First-principles data

crystal & symmetry & case & functional & remark & result \\
\hline
Zn5Te4Se & P21 & - & DFT (r2SCAN) & - & net magnetic moment 0.00 μB per atom \\
copper magnesium aluminum telluride CuMg2AlTe4 & I-4 & - & the study of doping limits (r²SCAN+rVV10, against HSE06's band edges) & - & p-type doping limit above the valence-band top 0.49 eV; n-type doping limit below the conduction-band bottom 1.26 eV; lower doping limit 0.49 eV \\
sodium yttrium aluminum carbide NaY2Al7C7 & P-3m1 & - & DFT (r2SCAN) & - & bulk modulus 130 GPa \\
B2 PdAl & Pm-3m & - & DFT (r2SCAN) & - & volume 14.2 Å³ per atom \\
Ru2HfGe & Fm-3m & - & the study of doping limits (r²SCAN, against HSE06's band edges) & - & p-type doping limit above the valence-band top -1.63 eV; n-type doping limit below the conduction-band bottom 0.27 eV \\
Sb3SeBr7 & P3m1 & - & optB86b-vdW & - & density 4.68 g/cm³; energy above competing phases 10 meV/atom \\
cupric nitrate & I41/a & (1 1 0)-oriented surface & r²SCAN+U+rVV10 & perhaps lowered by a distortion & surface energy 0.41 J/m² \\
V2Mo3Te10 & C2/m & - & r²SCAN+D4 & - & shear modulus 19 GPa; Young's modulus 47 GPa \\